Simulation summary

[r²SCAN+rVV10//rev-vdW-DF2] reaction Ti(N(CH3)2)2(C2H4)Cl* → Ti(N(CH3)2)2Cl* + C2H4* on Al-terminated γ-TiAl(110) (remark: the same calculation in rev-vdW-DF2 missed its lab check; the energy of spin polarization is rev-vdW-DF2's; the program warned about an electronic state; the slab's lower magnetic state isn't used): activation energy from the adsorbed reactant = 0.74 eV
[rev-vdW-DF2] the reaction CH4* → CH3* + H* on Co/Si-terminated CoSi(100) (remark: this method missed its lab check): activation energy from the adsorbed reactant = 0.68 eV, transition-state energy referenced to the vapour-phase reactant = 0.46 eV
[optB88-vdW//rev-vdW-DF2] reaction N2H4* → 2 NH2* on Mo/N-terminated β-Mo2N(001) (remark: the same calculation in rev-vdW-DF2 missed its lab check): activation energy from the adsorbed reactant = 0.21 eV, transition-state energy referenced to the vapour-phase reactant = -1.58 eV
[optB88-vdW//rev-vdW-DF2] splitting of chemisorbed or physisorbed Si(CH3)2 into SiCH3* + CH3* on aluminum-terminated θ-CuAl2(001) (remark: the same calculation in rev-vdW-DF2 missed its lab check): activation energy from the adsorbed reactant = 1.00 eV
[RPBE//rev-vdW-DF2] formation of SiClN(C(CH3)(NCH(CH3)2))(CH(CH3)2)* and Cl* from SiCl2N(C(CH3)(NCH(CH3)2))(CH(CH3)2)* on the NiSi2(111) surface terminated by Si atoms: activation energy from the adsorbed reactant = 0.43 eV
[r²SCAN+rVV10//rev-vdW-DF2] CH2C(CH)CH(a) → CH2CCH(a) + CH(a) on the (110) face of CsCl-prototype RuSi terminated by both Ru and Si (remark: the same calculation in rev-vdW-DF2 missed its lab check): activation energy from the adsorbed reactant = 1.17 eV
[RPBE//rev-vdW-DF2] the reaction O2* → 2 O* on Al-terminated RuAl(100) (remark: it probably has a faster way to split; the saddle is mainly another motion than the bond's breaking): activation energy from the adsorbed reactant = 0.08 eV, transition-state energy referenced to the vapour-phase reactant = -2.81 eV
[optB88-vdW//rev-vdW-DF2] the reaction CH3CH2OH* → CH2CH2OH* + H* on Mo(110) precovered with 10.7 F per nm², 1.12 nm² cell (remark: the same calculation in rev-vdW-DF2 missed its lab check on clean surfaces' barriers; the layer has a lower arrangement that the search missed; the layer rearranges into a higher form than its reference, and a lower one may exist): activation energy from the adsorbed reactant = 1.05 eV, E_a,rev (from separately adsorbed products) = 1.00 eV, transition-state energy relative to that on the clean surface, both referenced to the gas phase = -0.07 eV
[rev-vdW-DF2] CH3C(O)2CHC(CH3)O* → CH3C(CH)O* + CH3C(O)O* on Ni(111) (remark: this method missed its lab check): activation energy from the adsorbed reactant = 0.24 eV
[r²SCAN+rVV10//rev-vdW-DF2] the reaction SiH3SiH2SiH2* → SiH3SiH2* + SiH2* on Si-terminated C49-TiSi2(021) (axes a < c < b) (remark: the same calculation in rev-vdW-DF2 missed its lab check): activation energy from the adsorbed reactant = 0.66 eV
[RPBE//rev-vdW-DF2] CCHC(a) → CHC(a) + C(a) on the rhodium (211) surface: activation energy from the adsorbed reactant = 1.16 eV
[RPBE//rev-vdW-DF2] the reaction C2H4* → CH2CH* + H* on Co(0001): activation energy from the adsorbed reactant = 0.68 eV, transition-state energy referenced to the vapour-phase reactant = 0.41 eV
[RPBE//rev-vdW-DF2] *CH3O → *CH3 + *O on the Ni/Si-terminated NiSi(111) facet: activation energy from the adsorbed reactant = 1.65 eV
[optB88-vdW//rev-vdW-DF2] reaction cyclo[CH2CHCHCHCHCH]* → C6H6* + H* on Al-terminated Al3Ti(110) (remark: the same calculation in rev-vdW-DF2 missed its lab check): activation energy from the adsorbed reactant = 0.80 eV
[RPBE//rev-vdW-DF2] decomposition of adsorbed CHCC to adsorbed CH and adsorbed C2 on Al/Rh-terminated RhAl(110): activation energy from the adsorbed reactant = 1.35 eV
[r²SCAN+rVV10//rev-vdW-DF2] the reaction CH3C(CH2)(CH3)N* → CH3C(CH2)CH3* + N* on Si-terminated tetragonal WSi2(112) (remark: the same calculation in rev-vdW-DF2 missed its lab check): activation energy from the adsorbed reactant = 0.78 eV